We ran r²SCAN on terbium triformate (R3m, #160) and found that its no is 1.727 and its index of refraction for c-polarized light is 1.712.